r²SCAN+U gives Ba<sub>5</sub>Mn<sub>3</sub>O<sub>12</sub>Cl (P6<sub>3</sub>/m) a magnitude of the Cl quadrupole coupling constant of 4.82 MHz and a highest zero-field quadrupole resonance frequency of the Cl nuclei of 2.41 MHz.
r²SCAN+U gives CuMg6CoO8 (P4/mmm) a site-projected magnetic moment of Cu of -0.60 μB and a site-projected magnetic moment of Co of 2.57 μB.
r²SCAN+U gives Mn₂PaTaO₈ (Imm2, orthorhombic) a m<sub>e</sub>* of 1.90 m0.
r2SCAN gives LaY<sub>2</sub>In<sub>6</sub> (P6/mmm) a La 5d PDOS at E<sub>F</sub> (states/eV/La atom) of 0.79, a La 4f PDOS at E<sub>F</sub> (states/eV/La atom) of 0.12, an Y 4d PDOS at E<sub>F</sub> (states/eV/Y atom) of 0.78, an In 5s PDOS at E<sub>F</sub> (states/eV/In atom) of 0.073 and an In 5p PDOS at E<sub>F</sub> (states/eV/In atom) of 0.25.